Ba2IrAl [R3m] / r²SCAN / ΔH_f: -0.43 eV atom⁻¹
B2 calcium oxide / r²SCAN / ΔH_f: -2.74 eV atom⁻¹ [expt.: CaO (NaCl type, Fm-3m): formation enthalpy -635.5 kJ/mol]